Simulation summary

At the harmonic transition-state theory on RPBE//rev-vdW-DF2 level, the elementary step Ni(cyclo-CCHCHCHCH)(CH2CHCH2)* → Ni(CH2CHCH2)* + cyclo-CCHCHCHCH* on NiAl(110) (Al/Ni-terminated) (remark: an adsorbate's ring lies on the surface, and has nearly left its metal) shows a decadic logarithm of the forward rate coefficient in s⁻¹ at 200 °C of 7.3, a decadic logarithm of the forward rate coefficient in s⁻¹ at 300 °C of 8.4 and a decadic logarithm of the forward rate coefficient in s⁻¹ at 400 °C of 9.2.
According to harmonic transition-state theory on rev-vdW-DF2, the reaction Al(EtCp)I2* → AlI2* + (EtCp)* on Al/Co-terminated CoAl(110) (remark: this method missed its lab check on barriers; a bond is so stretched that an adsorbate may be little more than its pieces; an adsorbate's ring lies on the surface, and has nearly left its metal; the program warned about an electronic state; the barrier may be far too high, as the path may not begin at the reactant's lowest pose) has a decadic logarithm of the forward rate coefficient in s⁻¹ at 200 °C of -0.4, a decadic logarithm of the forward rate coefficient in s⁻¹ at 300 °C of 2.1 and a decadic logarithm of the forward rate coefficient in s⁻¹ at 400 °C of 3.9.
According to harmonic transition-state theory on rev-vdW-DF2, N2H4* → 2 NH2* on CH2CHCH2-precovered Ir(111) (2.9 CH2CHCH2/nm²) (in-plane cell area 1.03 nm²) (remark: this method missed its lab check on clean surfaces' barriers; the layer rearranges into a higher form than its reference, and a lower one may exist) has a decadic logarithm of the forward rate coefficient in s⁻¹ at 200 °C of 10.9, a decadic logarithm of the forward rate coefficient in s⁻¹ at 300 °C of 11.1, a decadic logarithm of the forward rate coefficient in s⁻¹ at 400 °C of 11.3 and a common logarithm of the rate constant of the back reaction in s⁻¹ per site, at 300 °C and unit coverages of 0.7.
At the harmonic transition-state theory on optB88-vdW//rev-vdW-DF2 level, MoO2(acac)2* → MoO(acac)2* + O* on Mo(110), Si precoverage 11.4 nm⁻² (1.75 nm² cell, acac: acetylacetonate) (remark: the same calculation in rev-vdW-DF2 missed its lab check on clean surfaces' barriers; the surface itself rearranges; only an estimate, as no saddle converged; may be too fast, as any rise to the separated fragments isn't counted) shows a decadic logarithm of the forward rate coefficient in s⁻¹ at 200 °C of -1.3, a decadic logarithm of the forward rate coefficient in s⁻¹ at 300 °C of 1.1, a decadic logarithm of the forward rate coefficient in s⁻¹ at 400 °C of 2.8 and a common logarithm of the reaction probability per molecule striking the surface from the gas at 300 °C of 0.0.
At the harmonic transition-state theory on RPBE//rev-vdW-DF2 level, CH3CH(CH3)OH(a) → CH3CH(CH2)OH(a) + H(a) on the Ru(0001) surface with a preadsorbed oxygen density of 9.8 atoms/nm² (in-plane cell area 1.02 nm²) (remark: the barrier may be too high, as the path starts above the reactants' lowest state; may be too fast, as any rise to the separated fragments isn't counted) shows a decadic logarithm of the forward rate coefficient in s⁻¹ at 200 °C of -1.4, a decadic logarithm of the forward rate coefficient in s⁻¹ at 300 °C of 0.9 and a decadic logarithm of the forward rate coefficient in s⁻¹ at 400 °C of 2.4.
According to harmonic transition-state theory on RPBE//rev-vdW-DF2, the reaction hfac* + N2H4* → Hhfac* + NH2NH* on Rh(100) (Hhfac: hexafluoroacetylacetone (enol), hfac: hexafluoroacetylacetonate) (remark: a lower minimum lies just before the saddle) has a log10 of the forward reaction rate per site in s⁻¹ at unit coverages and 200 °C of 9.7, a log10 of the forward reaction rate per site in s⁻¹ at unit coverages and 300 °C of 10.1 and a log10 of the forward reaction rate per site in s⁻¹ at unit coverages and 400 °C of 10.4.
According to harmonic transition-state theory on r²SCAN+rVV10//rev-vdW-DF2, the reaction Al(C2H5)2(hfac)* → Al(C2H5)(hfac)* + C2H5* on Al/Cu-terminated η2-CuAl(001) (axes b < c < a) (hfac: hexafluoroacetylacetonate) (remark: the same calculation in rev-vdW-DF2 missed its lab check on barriers) has a decadic logarithm of the forward rate coefficient in s⁻¹ at 200 °C of 7.7, a decadic logarithm of the forward rate coefficient in s⁻¹ at 300 °C of 8.5, a decadic logarithm of the forward rate coefficient in s⁻¹ at 400 °C of 9.1, a common logarithm of the rate constant of the back reaction in s⁻¹ per site, at 300 °C and unit coverages of 1.6 and a common logarithm of the reaction probability per molecule striking the surface from the gas at 300 °C of 0.0.
According to harmonic transition-state theory on r²SCAN+rVV10//rev-vdW-DF2, the reaction Zr(CH3O)(MeCp)2(CH3)* → Zr(MeCp)2(CH3)* + CH3O* on Si-terminated ZrSi2(021) (axes c < a < b) (remark: the same calculation in rev-vdW-DF2 missed its lab check on barriers; an earlier saddle may be higher; only an estimate, as no saddle converged) has a decadic logarithm of the forward rate coefficient in s⁻¹ at 200 °C of 3.9, a decadic logarithm of the forward rate coefficient in s⁻¹ at 300 °C of 5.2, a decadic logarithm of the forward rate coefficient in s⁻¹ at 400 °C of 6.2, a common logarithm of the rate constant of the back reaction in s⁻¹ per site, at 300 °C and unit coverages of 0.4 and a common logarithm of the reaction probability per molecule striking the surface from the gas at 300 °C of -0.7.
According to harmonic transition-state theory on rev-vdW-DF2, the reaction NiCl2* → NiCl* + Cl* on Ni/Si-terminated NiSi(111) precovered with 3.5 N(CH3)2 per nm² (1.16 nm² cell) (remark: this method missed its lab check on clean surfaces' barriers; the layer rearranges into a higher form than its reference, and a lower one may exist; it may split as it lands) has a decadic logarithm of the forward rate coefficient in s⁻¹ at 200 °C of 7.4, a decadic logarithm of the forward rate coefficient in s⁻¹ at 300 °C of 8.3 and a decadic logarithm of the forward rate coefficient in s⁻¹ at 400 °C of 8.9.
At the harmonic transition-state theory on optB88-vdW//rev-vdW-DF2 level, the reaction Ru(C6H6)(chd)* → Ru(C6H6)* + chd* on Al-terminated RuAl(100) precovered with 1.2 chd per nm² (1.61 nm² cell, chd: 1,3-cyclohexadiene) (remark: the same calculation in rev-vdW-DF2 missed its lab check on clean surfaces' barriers; no saddle, and the path may rise further; may be too fast, as any rise to the separated fragments isn't counted) shows a decadic logarithm of the forward rate coefficient in s⁻¹ at 200 °C of -19.0, a decadic logarithm of the forward rate coefficient in s⁻¹ at 300 °C of -13.6, a decadic logarithm of the forward rate coefficient in s⁻¹ at 400 °C of -9.8 and a log10(sr) at 300 °C, with sr the reactive sticking coefficient without blocking by the layer of -23.0.
At the harmonic transition-state theory on rev-vdW-DF2 level, the splitting of surface-bound SiH2I2 into surface-bound SiHI2 and H on the Co/Si-terminated (100) face of CoSi already carrying 20.5 adsorbed cobalt atoms per square nanometer (in-plane cell area 1.17 nm²) (remark: this method missed its lab check on clean surfaces' barriers; an adsorbed state may be short-lived; it may split as it lands; the saddle is mainly another motion than the bond's breaking; further bonds break past the saddle) shows a decadic logarithm of the forward rate coefficient in s⁻¹ at 200 °C of 12.1, a decadic logarithm of the forward rate coefficient in s⁻¹ at 300 °C of 12.2 and a decadic logarithm of the forward rate coefficient in s⁻¹ at 400 °C of 12.3.
At the harmonic transition-state theory on rev-vdW-DF2 level, MoOBr4* → MoBr4* + O* on the Mo/Si-terminated (110) surface of tetragonal MoSi2 (remark: this method missed its lab check on barriers) shows a decadic logarithm of the forward rate coefficient in s⁻¹ at 200 °C of 5.2, a decadic logarithm of the forward rate coefficient in s⁻¹ at 300 °C of 6.5, a decadic logarithm of the forward rate coefficient in s⁻¹ at 400 °C of 7.4, a common logarithm of the rate constant of the back reaction in s⁻¹ per site, at 300 °C and unit coverages of 0.5 and a common logarithm of the reaction probability per molecule striking the surface from the gas at 300 °C of 0.0.
According to harmonic transition-state theory on r²SCAN+rVV10//rev-vdW-DF2, the reaction Si2H6* → 2 SiH3* on Ru/Si-terminated CsCl-type RuSi(110) precovered with 2.1 tmm per nm² (0.97 nm² cell, tmm: trimethylenemethane) (remark: the same calculation in rev-vdW-DF2 missed its lab check on clean surfaces' barriers; an adsorbate has partly split; it may split as it lands) has a decadic logarithm of the forward rate coefficient in s⁻¹ at 200 °C of 3.1, a decadic logarithm of the forward rate coefficient in s⁻¹ at 300 °C of 4.9 and a decadic logarithm of the forward rate coefficient in s⁻¹ at 400 °C of 6.2.
According to harmonic transition-state theory on rev-vdW-DF2, the reaction CO* → C* + O* on Si-terminated NiSi2(111) precovered with 7.8 CO per nm² (in-plane cell area 1.15 nm²) (remark: this method missed its lab check on clean surfaces' barriers; the surface itself rearranges; an adsorbed state may be short-lived; the layer has a lower arrangement that the search missed; the layer is metastable) has a decadic logarithm of the forward rate coefficient in s⁻¹ at 200 °C of -2.2, a decadic logarithm of the forward rate coefficient in s⁻¹ at 300 °C of 0.6 and a decadic logarithm of the forward rate coefficient in s⁻¹ at 400 °C of 2.5.
At the harmonic transition-state theory on rev-vdW-DF2 level, the reaction Hf(CH3O)(MeCp)2(NH2)* → Hf(CH3O)(MeCp)2(NH)* + H* on Hf/N-terminated HfN(100) (remark: this method missed its lab check on barriers) shows a decadic logarithm of the forward rate coefficient in s⁻¹ at 200 °C of 0.6, a decadic logarithm of the forward rate coefficient in s⁻¹ at 300 °C of 2.7, a decadic logarithm of the forward rate coefficient in s⁻¹ at 400 °C of 4.2 and a common logarithm of the rate constant of the back reaction in s⁻¹ per site, at 300 °C and unit coverages of 1.4.
According to harmonic transition-state theory on optB88-vdW//rev-vdW-DF2, the reaction CCCC* → 2 C2* on Sc/Si-terminated ScSi(010) (axes c < a < b) (remark: the same calculation in rev-vdW-DF2 missed its lab check on barriers) has a decadic logarithm of the forward rate coefficient in s⁻¹ at 200 °C of 3.6, a decadic logarithm of the forward rate coefficient in s⁻¹ at 300 °C of 5.1, a decadic logarithm of the forward rate coefficient in s⁻¹ at 400 °C of 6.2 and a common logarithm of the rate constant of the back reaction in s⁻¹ per site, at 300 °C and unit coverages of 2.2.
According to harmonic transition-state theory on optB88-vdW//rev-vdW-DF2, the reaction HfCpCl2* → HfCpCl* + Cl* on Si-terminated HfSi(210) (axes b < c < a) (remark: the same calculation in rev-vdW-DF2 missed its lab check on barriers) has a decadic logarithm of the forward rate coefficient in s⁻¹ at 200 °C of 5.8, a decadic logarithm of the forward rate coefficient in s⁻¹ at 300 °C of 7.0 and a decadic logarithm of the forward rate coefficient in s⁻¹ at 400 °C of 7.8.
According to harmonic transition-state theory on optB88-vdW//rev-vdW-DF2, the reaction Co(EtCp)2* → Co(EtCp)* + (EtCp)* on Co(0001) (remark: the same calculation in rev-vdW-DF2 missed its lab check on barriers; the path may rise further; only an estimate, as no saddle converged) has a decadic logarithm of the forward rate coefficient in s⁻¹ at 200 °C of -2.0, a decadic logarithm of the forward rate coefficient in s⁻¹ at 300 °C of 0.5, a decadic logarithm of the forward rate coefficient in s⁻¹ at 400 °C of 2.3, a common logarithm of the rate constant of the back reaction in s⁻¹ per site, at 300 °C and unit coverages of -11.8 and a common logarithm of the reaction probability per molecule striking the surface from the gas at 300 °C of -3.1.
According to harmonic transition-state theory on r²SCAN+rVV10//rev-vdW-DF2, the reaction MoCpN* + H* → MoN* + CpH* on Mo/N-terminated β-Mo2N(001) (remark: the same calculation in rev-vdW-DF2 missed its lab check on barriers; only an estimate, as no saddle converged) has a log10 of the forward reaction rate per site in s⁻¹ at unit coverages and 200 °C of -18.0, a log10 of the forward reaction rate per site in s⁻¹ at unit coverages and 300 °C of -12.7, a log10 of the forward reaction rate per site in s⁻¹ at unit coverages and 400 °C of -9.1 and a common logarithm of the rate constant of the back reaction in s⁻¹ per site, at 300 °C and unit coverages of -5.6.
At the harmonic transition-state theory on optB88-vdW//rev-vdW-DF2 level, *CCHCHCHO + *O → *CCHCHCO + *OH on Pt(111) (remark: the same calculation in rev-vdW-DF2 missed its lab check on barriers) shows a log10 of the forward reaction rate per site in s⁻¹ at unit coverages and 200 °C of 1.9, a log10 of the forward reaction rate per site in s⁻¹ at unit coverages and 300 °C of 3.8, a log10 of the forward reaction rate per site in s⁻¹ at unit coverages and 400 °C of 5.2 and a common logarithm of the rate constant of the back reaction in s⁻¹ per site, at 300 °C and unit coverages of -1.8.
According to harmonic transition-state theory on RPBE//rev-vdW-DF2, the surface reaction CoCl2* → CoCl* + Cl* on silicon-terminated CoSi2(111) precovered with 3.6 N(CH3)2/nm² (in-plane cell area 1.12 nm²) (remark: the layer rearranges into a higher form than its reference, and a lower one may exist) has a decadic logarithm of the forward rate coefficient in s⁻¹ at 200 °C of 9.8, a decadic logarithm of the forward rate coefficient in s⁻¹ at 300 °C of 10.4, a decadic logarithm of the forward rate coefficient in s⁻¹ at 400 °C of 10.8, a common logarithm of the rate constant of the back reaction in s⁻¹ per site, at 300 °C and unit coverages of 3.1 and a log10(sr) at 300 °C, with sr the reactive sticking coefficient without blocking by the layer of 0.0.
At the harmonic transition-state theory on RPBE//rev-vdW-DF2 level, the dissociation of adsorbed HCl into adsorbed Cl and H on the Si-terminated Mo3Si(110) surface precovered with 11.8 N per nm² (in-plane cell area 1.35 nm²) (remark: the surface itself rearranges; the layer rearranges into a lower form than its reference; an adsorbed state may be short-lived; the layer has a lower arrangement that the search missed; counts from the reactant's rearranged layer; the top may be too high, as its layer is in a higher form than the reactant's; may include a further rebuilding of the surface; the barrier may be far too high, as the top wasn't joined to the reactant; no saddle, as the path falls straight to the products) shows a decadic logarithm of the forward rate coefficient in s⁻¹ at 200 °C of 8.3, a decadic logarithm of the forward rate coefficient in s⁻¹ at 300 °C of 9.0 and a decadic logarithm of the forward rate coefficient in s⁻¹ at 400 °C of 9.5.
According to harmonic transition-state theory on r²SCAN+rVV10//rev-vdW-DF2, the CH3CH2CH3* → CH3CHCH3* + H* step on the (101) face of Al/Cu-terminated θ-CuAl2 (remark: the same calculation in rev-vdW-DF2 missed its lab check on barriers) has a decadic logarithm of the forward rate coefficient in s⁻¹ at 200 °C of -1.1, a decadic logarithm of the forward rate coefficient in s⁻¹ at 300 °C of 1.2, a decadic logarithm of the forward rate coefficient in s⁻¹ at 400 °C of 2.8, a common logarithm of the rate constant of the back reaction in s⁻¹ per site, at 300 °C and unit coverages of 1.0 and a common logarithm of the reaction probability per molecule striking the surface from the gas at 300 °C of -11.5.